{"compound": "ordered RhSn0.5Ge0.5", "space_group": "Pmmn", "method": "r²SCAN", "4d-projected electron count per Rh site in the occupied bands": 8.4, "barycentre of the filled part of the Rh 4d band referenced to the Fermi energy [eV]": -2.83, "5s-projected electron count per Sn site in the occupied bands": 1.4, "barycentre of the filled part of the Sn 5s band referenced to the Fermi energy [eV]": -7.69, "5p-projected electron count per Sn site in the occupied bands": 2.4, "barycentre of the filled part of the Sn 5p band referenced to the Fermi energy [eV]": -3.39}
{"compound": "Ag2TeSe2S", "space_group": "Cmc21", "method": "r2SCAN+rVV10", "m_h* along a [mₑ]": 1.2, "hole eff. mass (c direction) [mₑ]": 2.0, "effective hole mass parallel to b [mₑ]": 3.8}
{"compound": "Y3IrAg2In3", "space_group": "P-62m", "method": "r²SCAN", "second-order elastic constant C11 [GPa]": 136, "second-order elastic constant C12 [GPa]": 64.2, "second-order elastic constant C13 [GPa]": 71.5, "second-order elastic constant C33 [GPa]": 97.5, "second-order elastic constant C44 [GPa]": 45.8}
{"compound": "Cs2LiPuI6", "space_group": "C2/m", "method": "r2SCAN+rVV10 shifted to the HSE06 gap", "n_a(589 nm)": 1.88, "index of refraction along b at a wavelength of 589 nm": 1.89, "RI (λ = 589 nm, ⊥ ab plane)": 1.90}